Calculated properties

DFT-PBE run on antiperovskite Ca3PbO [Pm-3m] finished: magnetic moment = 0.00 μB/atom
r2SCAN+rVV10 run on orthorhombic OsOCl2 [Immm] finished: theoretical band gap = 0.00 eV
r2SCAN+rVV10 run on tetragonal BaLiSeF [P4/nmm] finished: magnetic moment = 0.00 μB/atom
PBEsol+DMFT at 600 K with a fixed double counting run on skutterudite Fe4BaSb12 finished: magnetic ions' share of the states at the poorer edge of the gap by DMFT, taken as 0 if there is no gap or a wide band sets it = 0.0 %